DFT results

* monoclinic Rb₃La₃S₃Te₂Se in No. 8, on the lattice of K3La3S3Te2Se: r²SCAN calculated smallest direct gap 2.522 eV
* orthorhombic CO₂ in No. 62: M06-2X calculated smallest direct gap 11.10 eV
* monoclinic K₄H₂ClBr in No. 10, +1.5% biaxial strain in the (001) plane: DD-RSH-CAM calculated smallest direct gap 6.692 eV
* orthorhombic ScAl₃N₄ in No. 38, -1% biaxial strain in the (010) plane: GLLB-SC calculated smallest direct gap 5.629 eV